2H-tungsten(IV) selenide in P6<sub>3</sub>/mmc, iridium substituting for tungsten, using elemental reference phases for the atomic chemical potentials by r²SCAN+rVV10 with HSE06 band edges (remark: not checked against measurements) => formation energy with Fermi level in mid gap 3.28 eV, most stable charge with Fermi level in mid gap 0.00 e
the gas-phase reaction HfF3 → HfF2 + F by r²SCAN-D4//PBE0-D3(BJ) (remark: not checked against measurements) => reaction enthalpy at 298 K 673.1 kJ/mol